Q: What does r2SCAN give for Ni₅PdFe₂ (space group I4/mmm) (remark: doubtful: it includes the strain energy of another functional's geometry)?
A: The ΔE_mix vs. Pm3̄m Ni₃Fe and Pm3̄m Pd₃Fe is 39.51 meV per atom.